ωB97M-V//ωB97X-D3(BJ) predicts that the gas-phase dissociative ionization e⁻ + YCl2(NHtBu) → YCl2 + NHtBu⁺ (rearranged) + 2 e⁻ (remark: not checked against measurements) has a thermodynamic energy threshold E_thr at 0 K of 9.06 eV. r²SCAN-D4//ωB97X-D3(BJ) predicts that the gas-phase dissociative electron attachment e⁻ + Hf(NMe2)3(NSi2H6) → Hf(NMe2)3⁻ + NSi2H6 (remark: not checked against measurements) has a thermodynamic energy threshold E_thr at 0 K of 4.79 eV. r²SCAN-D4//ωB97X-D3(BJ) gives the gas-phase dissociative electron attachment e⁻ + AlMe2(NC4H8) → AlMe(NC4H8) + CH3⁻ (ligand: pyrrolidino) (remark: not checked against measurements) a thermodynamic energy threshold E_thr at 0 K of 3.41 eV. r²SCAN-D4//ωB97X-D3(BJ) gives the gas-phase dissociative ionization e⁻ + InH2(SMe) → InH2 + SMe⁺ (rearranged) + 2 e⁻ (remark: not checked against measurements) a thermodynamic energy threshold E_thr at 0 K of 10.98 eV. PBE0-D3(BJ)//ωB97X-D3(BJ) gives the gas-phase ion-pair formation e⁻ + Nb(iPr)Cl4 → NbCl4⁻ + iPr⁺ + e⁻ (remark: not checked against measurements) a thermodynamic energy threshold E_thr at 0 K of 6.18 eV. PBE0-D3(BJ)//ωB97X-D3(BJ) gives the gas-phase ion-pair formation e⁻ + NbCl5(SMe2) → NbCl4(SMe2)⁺ + Cl⁻ + e⁻ (remark: not checked against measurements) a thermodynamic energy threshold E_thr at 0 K of 6.54 eV. CCSD(T)//ωB97X-D3(BJ) predicts that the gas-phase dissociative electron attachment e⁻ + GeCl2(PMe3) → GeCl2⁻ + PMe3 (remark: not checked against measurements) has a thermodynamic energy threshold E_thr at 0 K of -0.34 eV. PBE0-D3(BJ)//ωB97X-D3(BJ) predicts that the gas-phase dissociative electron attachment e⁻ + ScCp2(SH) → ScCp(SH) + Cp⁻ (remark: not checked against measurements) has a thermodynamic energy threshold E_thr at 0 K of 2.54 eV. B2GP-PLYP-D3(BJ)//ωB97X-D3(BJ) gives the gas-phase dissociative electron attachment e⁻ + Hf(NiPr2)(OMe)3 → Hf(OMe)3 + NiPr2⁻ (remark: not checked against measurements) a thermodynamic energy threshold E_thr at 0 K of 3.35 eV. PBE0-D3(BJ)//ωB97X-D3(BJ) predicts that the gas-phase dissociative electron attachment e⁻ + CrO2H(NMe2) → CrO2H⁻ + NMe2 (remark: not checked against measurements; the double hybrid and the other functionals disagree) has a thermodynamic energy threshold E_thr at 0 K of 0.01 eV. B2GP-PLYP-D3(BJ)//ωB97X-D3(BJ) predicts that the gas-phase dissociative electron attachment e⁻ + Zr(tBu)(OMe)3 → Zr(tBu)(OMe)2 + OCH3⁻ (remark: not checked against measurements) has a thermodynamic energy threshold E_thr at 0 K of 3.67 eV. B2GP-PLYP-D3(BJ)//ωB97X-D3(BJ) predicts that the gas-phase dissociative ionization e⁻ + Nb(SiMe3)Cl4 → Nb(SiMe3)Cl3 + Cl⁺ + 2 e⁻ (remark: not checked against measurements) has a thermodynamic energy threshold E_thr at 0 K of 16.34 eV.